DFT results

Ni₅Sc₆ (Immm) / DFT (r2SCAN) / volume 16.7 A^3/atom
(110) CsCl-type titanium monoaluminide surface / DFT (r2SCAN) / specific surface energy 1.67 J m⁻²
LiO₆Ti₃ (C2/m) / DFT (r2SCAN) / volume 10.4 A^3/atom
Rh₂Sn₃ (P6₃/mmc) / DFT (r2SCAN) / density 9.12 g/cm3 / formation energy with respect to competing phases 43 meV per atom / cohesive energy 4.50 eV atom⁻¹ / DOS at E_F 0.33 per eV per atom
Ag2CdGeSe4 (Pna21), (100) surface / DFT (r2SCAN) / ionization potential 5.73 eV
Ba2Zr7O16 (R-3) / DFT (r2SCAN) / maximum directional lattice thermal conductivity at 300 K from the Boltzmann transport equation with r2SCAN 5.93 W/(m K)
CaCoN (P4₂/mmc) / DFT (r2SCAN) / B_0 109 GPa
Ag₂P₃ (C2/m) / DFT (r2SCAN) / magnetic moment 0.00 μB per atom
L12 Ir₃Sc / DFT (r2SCAN) / E_f -0.66 eV atom⁻¹
(151) Al₃Zr₂ surface (Fdd2) / DFT (r2SCAN) / specific surface energy 1.82 J m⁻²
Dy₂O₅V (P2₁/c) / r2SCAN+U (remark: 4f moments left out) / magnetic moment 0.00 μB per atom
Ba₃O₇Ti₂ (I4/mmm) / hybrid DFT (HSE06) / calculated smallest valence-to-conduction band separation at the same k-point 3.42 eV